| Formula | Symmetry | Case | Method | Remark | Result |
|---|---|---|---|---|---|
| one added water molecule, intact or split into two hydroxyls, in amorphous In-Ga oxide (In:Ga = 1:5) | - | averaged over sites neighbouring voids | r2SCAN | a learned potential made the glass; not checked against measurements, and a related check on crystals missed | energy difference ΔE (two hydroxyls minus intact molecule) -0.41 eV |
| bare (0001)-oriented β-Si3N4 surface | - | surface N atom (bonded to 2 Si, and to Al of the adsorbate; 0.2 Å below the adsorbate-free surface's top heavy atom; N-Si 1.68 to 1.70 Å, N-adsorbate Al 1.98 Å) beside the adsorbed product of the step AlMe2(OiPr) → AlMe(OiPr)* + Me*, adsorption density 0.67 nm⁻² | r2SCAN ΔSCF on r2SCAN+rVV10 geometries | its lab check passed, but had no case like this; the surface is metastable, as it has a lower form; the product may have lower forms | EB(N 1s) (adsorbate-free surface E_vac = 0, calibrated to one experimental line) 401.92 eV; N 1s core-level shift with respect to the substrate line -0.72 eV; initial-state term of ΔEB(N 1s) relative to the substrate line -0.72 eV; final-state (screening) contribution to the N 1s binding energy shift from the substrate line 0.00 eV |
| alpha-Al2O3 | R-3c, No. 167 | fluorine substituting for oxygen, total spin moment of 0 μB in the +1 charge state and 1 μB in the 0 charge state | DD-r2SCAN | one charge is never the lowest (negative U) | trap level Et − Ev (+1/0) 9.21 eV; trap depth Ec − Et (+1/0) 0.94 eV |
| clean (-111) surface of monoclinic HfO2 | - | ordered monolayer of the carboxylic acid C8H8O2 (R-COOH → RCOO* + H*, R = benzyl, H* on a surface anion) | optB88-vdW on rev-vdW-DF2 geometries | not checked against measurements; a small difference, which magnifies errors | ΔE per added molecule (2.29 → 4.58 molecules/nm², ΔE < 0 favorable) -1.8 eV |
| α-cristobalite SiO2(101) surface with 4.9 single silanol groups per nm² | - | band of the bend of OH bonded to Ge (the higher in wavenumber of 2 such; one mode per cell) at the reacting site after the step Ge-O-H* + Hf(NMe2)4 → Ge-O-Hf(NMe2)3* + HNMe2 (earlier: GeCl4 binds at O-H and loses Cl as HCl, then H2O replaces the grafted group's Cl with OH, releasing HCl (three times)), in-plane cell area of 1.6 nm² | rev-vdW-DF2 | not checked against measurements; the product may have lower forms | out-of-plane IR intensity per cell 5.7 km/mol |
| Si0.5Ge0.5(100) (2×1) reconstruction with one Cl on each atom of the dimers | - | etch step (*Si)GeCl3 + H(g) → *Si• + GeHCl3(g) (H• breaking the last Ge-Si back bond, from the Ge side; once the site has reacted with 2 Cl2), site with one Ge atom initially bonded to three Cl (2.17, 2.17, 2.17 Å) and one Si (2.52 Å), 1.22 nm² surface cell | HSE06-D3(BJ)//r2SCAN+rVV10 | not checked against measurements; includes the strain of a crowded layer; one random arrangement of the alloy | reactant adsorption energy before reaction (negative means binding) -0.02 eV; energy of the separated products relative to the separated reactants, at the most favourable site found -2.74 eV |
| amorphous In-Zn oxide (In:Zn = 1:5) | - | O atom (neighbours Zn at 1.96 Å (which has 4 O), Zn at 2.08 Å (4 O), Zn at 2.08 Å (4 O), In at 2.09 Å (5 O)), defect-free, quenched sample 6, rearranged to a lower form, 1 eV broadening, energy scale calibrated to ZnO's measured peak | r2SCAN with a full core hole | not checked against measurements; a learned potential made the glass | oxygen K-edge photoabsorption cross section at peak 1 of 3 0.78 Mb; oxygen K-edge photoabsorption cross section at peak 2 of 3 0.69 Mb; photoabsorption cross-section σ at the 3rd of 3 O K-edge peaks 1.02 Mb |
| Ru | P6_3/mmc, No. 194 | substitutional-interstitial Ti-H pair (Ti on the Ru site), 4.28 Å pair in a 96-site cell, 1 host atom common to both first shells, H–Ru coordination number 6 | RPBE on rescaled r2SCAN geometries | not checked against measurements | pair binding energy (positive when binding is favorable) -0.007 eV |
| Ge(100)-(2×1), with one H on each dimer atom | - | band of the antisymmetric N-C stretch of CH3 bonded to N (one mode per cell) at the reacting site after the step Ge-H* + SiMe3(NMe2) → Ge-NMe2* + SiHMe3, 1.3 nm² cell | PBEsol | the product may have lower forms | harmonic vibrational wavenumber ν̃ 1187 cm^-1 |
| gas-phase oxidative addition Ir(acac)(cod) + CH3CH2I → Ir(C2H5)(acac)(cod)I | - | acac: acetylacetonate, cod: 1,5-cyclooctadiene | PBE0-D3(BJ)//ωB97X-D3(BJ) | the same calculation in ωB97M-V missed its lab check on transition metals' reaction enthalpies | enthalpy of reaction at 298 K -42.0 kJ mol⁻¹ |
| perovskite SrZrO3 with 1 Zr for Sr and 1 Sr vacancy in 8 formula units | - | lowest arrangement found, stress-free, space group Pmm2, pseudocubic axes a ≤ b ≤ c | LDA | not checked against measurements; the cell is polar, so this may be a frozen ferroelectric's response; includes local shifts around the defects | ionic polarisation (point-charge model, formal valences) 11.4 μC/cm2 |
| reaction of SiH2I2 with CH3SH to form SiHI2SCH3 and H2 in the gas phase | - | - | ωB97M-V//ωB97X-D3(BJ) | this method missed its lab check on activation energies | enthalpy of activation at 298 K (singlet pathway, from separated reactants) 171.0 kJ mol⁻¹ |
| ordered Hf0.5Zr0.5O2 | Cmmm, No. 65 | potassium substituting for zirconium, under the most favourable growth conditions for the dopant, Δμ_K = -2.19 eV and Δμ_Zr = -9.04 eV relative to the elemental phases | r2SCAN with HSE06 band edges + a polaron self-interaction correction | the host itself is unstable; the chemical potentials are unsure; not checked against measurements | charge-state -2 formation energy (EF at the VB maximum) 8.62 eV |
| H diffusion along the coincidence interface of Mo(110) with bcc Ta(110) | - | coincidence lattice with 9:8 surface cells, θ = 19.5°, ε(Ta) = 1.1%, 1.1% | r2SCAN | this method missed its lab check; an idealized interface; the defect probably lies lower away from the interface; an atom of the conductor has entered the other material | ΔE(H_i) relative to the most stable H state there 0.00 eV |
| H abstraction from CH3CH2I* forming CH3CHI* and H* on Mo(110) functionalized with 2.3 acac per nm² | - | 1.75 nm² cell, acac: acetylacetonate | harmonic transition-state theory on optB88-vdW//rev-vdW-DF2 | the same calculation in rev-vdW-DF2 missed its lab check on clean surfaces' barriers; the layer has a lower arrangement that the search missed; any barrier to entering the layer is left out | log10(reaction probability per collision from the gas) at 300 °C, site blocking by the layer ignored -3.6 |
| *SiH3CH3 → *CH3 + *SiH3 on NiSi(111) (Ni/Si-terminated, Si precoverage 2.6 nm⁻²) | - | in-plane cell area 1.16 nm² | harmonic transition-state theory on rev-vdW-DF2 | this method missed its lab check on clean surfaces' barriers | log10 of the forward rate constant in s⁻¹ at 200 °C -4.3; log10 of the forward rate constant in s⁻¹ at 300 °C -1.9; log10 of the forward rate constant in s⁻¹ at 400 °C -0.1; log10 of the reverse rate constant in s⁻¹ at 300 °C, per site at unit coverages -8.1; log10 of the reaction probability per gas-surface collision at 300 °C -13.9 |